Calculated properties

When the TiNaRbO3 (10-1) surface (C2/c) (top layer O, then RbNaTiO) is calculated with r2SCAN, the filled surface states above valence top is 0.39 eV and the tensile surface stress averaged over directions is 1.0 N/m.
We ran r2SCAN on the RbF·H2O (100) surface (Pnma) (top layer O, then 2 H) and found that its filled surface states above valence top is 0.72 eV and its tensile surface stress averaged over directions is -0.1 N/m.
We ran r2SCAN+U on the dittmarite-type KNiPO4·H2O (010) surface (top layer K, then O) and found that its filled surface states above valence top is 0.19 eV and its tensile surface stress averaged over directions is 0.5 N/m.
When the Au2CuF8 (011) surface (P2_1/c) (top layer F, then F, Au and F) is calculated with r2SCAN, the filled surface states above valence top is 0.12 eV and the tensile surface stress averaged over directions is 0.2 N/m.
We ran r2SCAN on the Cr2ZnSrO8 (10-14) surface (R-3) (top layer O, then O, O, O and SrZnCr2) and found that its filled surface states above valence top is 0.29 eV and its tensile surface stress averaged over directions is 0.4 N/m.
When the (10-10) surface of Ca2VO3 (P-3m1) (ending in CaO over VO) is calculated with r2SCAN+U, the filled surface states above valence top is 0.42 eV, the empty surface states below conduction bottom is 1.24 eV and the tensile surface stress averaged over directions is 0.1 N/m.
We ran r2SCAN on the VAgTeO5 (011) surface (P2_1/c) (top layer AgO, then Te and O) and found that its filled surface states above valence top is 0.20 eV and its tensile surface stress averaged over directions is 0.1 N/m.
We ran r2SCAN+rVV10 on the HgCs3Cl5 (001) surface (Pnma) (top layer Cl, then Cl and 2 Cs) and found that its filled surface states above valence top is 0.47 eV and its tensile surface stress averaged over directions is -0.1 N/m.
We ran r2SCAN on the ZnNa2B6O11 (20-1) surface (C2/c) (top layer a half-occupied layer of B, then O) and found that its filled surface states above valence top is 1.42 eV and its tensile surface stress averaged over directions is 0.0 N/m.
We ran r2SCAN on the (110) surface of SbO(PO4) (C2/c) (ending in O over P) and found that its filled surface states above valence top is 1.89 eV and its tensile surface stress averaged over directions is 0.9 N/m.
When the K2Be(SeO4)2·2H2O (110) surface (P2_1/c) (top layer OH (out of O3H3), then H (out of SeH), O (out of O2H), OH (out of O2H), Se (out of SeH), O2H2 (out of O3H3) and 2 O) is calculated with r2SCAN, the filled surface states above valence top is 0.67 eV and the tensile surface stress averaged over directions is 0.2 N/m.
When the PbCl2-type europium dichloride (011) surface (top layer Cl, then Cl and Eu) is calculated with r2SCAN+rVV10, the filled surface states above valence top is 0.17 eV and the tensile surface stress averaged over directions is 0.4 N/m.
We ran r2SCAN on the tetragonal zinc difluoride (110) surface (top layer F, then Zn2F2) and found that its filled surface states above valence top is 0.59 eV and its tensile surface stress averaged over directions is 0.6 N/m.
When the (101) surface of MnF4 (I41/a) (ending in 2 F (out of 3 F) over F, F (out of 3 F) and Mn) is calculated with r2SCAN+U, the filled surface states above valence top is 0.53 eV, the empty surface states below conduction bottom is 0.36 eV and the tensile surface stress averaged over directions is -0.1 N/m.
When the In3TlS5 (010) surface (C2/m) (top layer In3TlS5, then In3TlS5) is calculated with r2SCAN, the filled surface states above valence top is 0.37 eV and the tensile surface stress averaged over directions is -0.2 N/m.
We ran r2SCAN+U on the RhNiBa2O6 (110) surface (Fm-3m) (top layer 2 O, then Ba2NiRhO2) and found that its filled surface states above valence top is 0.24 eV and its tensile surface stress averaged over directions is 0.1 N/m.